Simulation summary

TiN (I4/mmm) by GGA-PBEsol → ρ_calc 5.523 g cm⁻³, average nearest-neighbor distance 2.102 Å, average distance between Ti and its 6 nearest neighbours 2.103 Å [measured: TiN (face-centred cubic, Fm-3m): density 5.43 g/cm³]
SnSi5 (P2/m) by GGA-PBEsol → ρ_calc 3.251 g cm⁻³, average nearest-neighbor distance 2.391 Å, lattice constant a 5.596 Å, cell length b 3.963 Å, unit-cell edge length c 11.94 Å, angle between the a and c axes of the conventional cell 90.20 deg
Pb2RuFeO6 (Fm-3m) by GGA-PBE (remark: not the ground state) → ρ_calc 8.770 g cm⁻³, average nearest-neighbor distance 2.137 Å, lattice constant a 7.966 Å, average distance between Pb and its 12 nearest neighbours 2.816 Å
Ga2Al2AsP3 (Pm) by GGA-PBEsol → ρ_calc 3.591 g cm⁻³, average nearest-neighbor distance 2.369 Å, lattice constant a 6.390 Å, cell length b 3.889 Å, unit-cell edge length c 6.722 Å, angle between the a and c axes of the conventional cell 90.04 deg